An O atom (bonded to 2 Ga and 1 Zn at 1.85 to 2.04 Å) in amorphous phase of InGaZnO$_4$ (3 K/ps quench) (defect-free, quenched sample 6) was studied in r²SCAN with semicore states (remark: such values missed their lab check; a learned potential made the glass), where its ¹⁷O NMR quadrupolar coupling parameter C_Q equals 4.62 MHz. Within r²SCAN with half a core hole, an O atom (of a hydroxyl; neighbours Zn at 1.99 Å (which has 5 O), Zn at 2.03 Å (4 O), Zn at 2.15 Å (5 O); H at 0.967 Å; 0.97 Å from the defect) at interstitial H (charge +1; as a hydroxyl; nearest metals Zn at 2.2 Å, Zn at 2.3 Å, Zn at 2.5 Å, Zn at 2.8 Å and Zn at 2.9 Å) in amorphous In-Zn oxide (In:Zn = 1:5) (1 eV broadening, energy scale calibrated to ZnO's measured peak) (remark: not checked against measurements; a learned potential made the glass) is found to have a cross section at the 1st of 3 maxima in the O K-edge NEXAFS spectrum of 0.77 Mb, an O K-edge XAS peak cross-section (peak 2 of 3) of 1.22 Mb and an O K-edge XANES intensity at the top of peak 3 of 3 (as a cross section) of 0.85 Mb. Within HSE06-D3(BJ)//r²SCAN+rVV10, the reaction O-H* + TiCp(OMe)3 → O-Ti(C5H5)(OMe)2* + MeOH (first ligand exchange) on hydroxylated α-cristobalite SiO$_2$(101) (single silanols, 4.9 OH/nm²) (1.63 nm² cell) is found to have a computed thin-slab band gap including surface states before the reaction of 7.75 eV, a highest occupied orbital energy E$_{HOMO}$ of the unreacted slab (vacuum level at zero) of -9.20 eV, a pre-reaction slab LUMO (vs. vacuum) of -1.44 eV, a computed thin-slab band gap including surface states at the transition state of 4.79 eV, a computed post-reaction bandgap of the thin slab with surface states included and any volatile product desorbed of 5.10 eV and a post-reaction HOMO level of the slab relative to E$_{vac}$ (any gaseous by-product removed) of -6.88 eV. Within r²SCAN+rVV10//rev-vdW-DF2, the reaction Ti(N(CH3)2)2Cl2* → Ti(CH3NCH2)(N(CH3)2)Cl2* + H* on Si-terminated C54-TiSi2(111) precovered with 5.1 I per nm² (1.36 nm² cell) (remark: the same calculation in rev-vdW-DF2 missed its lab check on clean surfaces' barriers) is found to have an activation barrier relative to the adsorbed reactant of 1.33 eV and a transition-state energy relative to the gas-phase reactant of 0.65 eV. a single O vacancy near where Al$_2$O$_3$ meets the As-terminated (001) face of GaAs (5.9 Å into the amorphous Al2O3 from interface 1, the upper As-terminated (001) face of GaAs against Al2O3, at a site bonded to 3 Al, Fermi level at the VBM of GaAs, against O2 molecules) was studied in HISS (remark: one site in one model; includes a wider rearrangement of the stack; not converged with the cell's size; a lower structure may be missing; not checked against measurements), where its formation energy, charge state +2 equals 7.83 eV. Within r²SCAN, a Ga atom (bonded to 6 O; 3.48 Å from the defect) at an O vacancy (charge 0; the missing O was bonded to 3 Ga; nearest metals Ga at 1.5 Å, Ga at 1.6 Å, Ga at 2.1 Å, Ga at 3.2 Å and Ga at 3.4 Å) in amorphous-phase Ga$_2$O$_3$ (remark: not checked against measurements; a learned potential made the glass; with the core hole its sign may differ) is found to have a Ga 1s binding energy shift in the initial-state approximation, relative to the Ga mean in the pristine film of -0.63 eV and a Ga 1s binding energy shift in the initial-state approximation, relative to the same atom without the defect of -0.09 eV. Within r²SCAN ΔSCF on r²SCAN+rVV10 geometries, an O atom (in CO; bonded to C; one of 2 alike) of the adsorbed product of the step W(CO)5* → W(CO)4* + CO* (earlier: W(CO)6 dissociates at its bond to CO) on clean Al(111) surface (coverage 0.91 per nm²) (remark: its lab check passed, but had no case like this; the product may have lower forms) is found to have a binding energy of the O 1s photoemission line (zero at the Fermi level, calibrated using one measured line) of 532.58 eV. The reaction OH(surface) + HCl(g) → Cl(surface) + H2O(g) on hydroxylated monoclinic ZrO$_2$(001) surface bearing 7.5 bridging OH/nm², after 5.6 OH/nm² were substituted by Cl (1.07 nm² cell) was studied in HSE06//r²SCAN+rVV10 (remark: not checked against measurements), where its mean ΔE$_{rxn}$ from zero up to this coverage equals 0.08 eV and its average ΔE of reaction over the coverage range from 3.7 per nm² to the present coverage equals 0.31 eV.